Calculated properties

Task: estimate the DD-PBE0 on HSE06 geometries result for Ga on the Zn site adjacent to the In vacancy in IGZO (space group P2/m, No. 10) (Ga and Zn ordered in rows, charge -1, spin 1/2, on the In site with 6 O at a mean 2.19 Å, about Cs symmetry, nucleus: In with 6 O at 2.11 to 2.29 Å, 3.97 Å from the atom with the most spin, mean of 2 alike) (remark: the isotropic part lacks core polarization).
Answer: indium-115 isotropic HFC constant -2.79 MHz and ¹¹⁵In dipolar hyperfine coupling T (A∥ = A_iso + 2T) 0.25 MHz

Task: estimate the HSE06 result for a Ge substitutional on In adjacent to a N substitutional on O in bixbyite indium oxide (space group Ia-3, No. 206) (charge +3, spin 1/2, on the In site with 6 O at a mean 2.19 Å, about C1 symmetry, nucleus: In with 6 O at 2.11 to 2.30 Å, 3.21 Å from the atom with the most spin) (remark: the isotropic part lacks core polarization).
Answer: indium-115 isotropic HFC constant 64.4 MHz and ¹¹⁵In dipolar hyperfine coupling T (A∥ = A_iso + 2T) 7.06 MHz